DFT results

[BEEF-vdW on rev-vdW-DF2 geometries] clean Ni(111) single-crystal surface, ordered monolayer of the phosphonic acid C11H23O3P (R-PO(OH)2 → RPO3H* + ½ H2, R = undec-10-enyl), grafting density 3.85 molecules/nm², 1 per simulation cell (remark: not checked against measurements; uncertain by about 0.2 μB): coating-induced spin moment change of the ferromagnetic slab = 0.2 μB per molecule